Simulation summary

Compound, Space group, Case, Functional, Remark, Result
IrSbTe, P2₁3, antimony monovacancy, DD-RSH-CAM, further charges may be stable, trap level Et − Ev (+/0) 0.44 eV; trap depth Ec − Et (+/0) 0.60 eV
HfZrO4, Pc, "Ta on Hf's site next to a vacancy of Hf, an ordered alloy", r²SCAN, -, trap level Et − Ev (-/3-) 0.94 eV